First-principles data

[r2SCAN] substitutional Nb on the Cu site in amorphous Cu50Ta50, mean over sites (remark: this method missed its lab check; a learned potential made the glass; only 1 site gave a value; sites were chosen for an easy hop of the host's atom): excess activation energy of vacancy-mediated hopping over Cu's own (hop barrier difference less vacancy binding) = -0.33 eV
[r2SCAN] substitutional Pt on the Cu site in amorphous Cu50Zr50, mean over sites (remark: this method missed its lab check; a learned potential made the glass; some hops end in hardly any well; sites were chosen for an easy hop of the host's atom): excess activation energy of vacancy-mediated hopping over Cu's own (hop barrier difference less vacancy binding) = 0.01 eV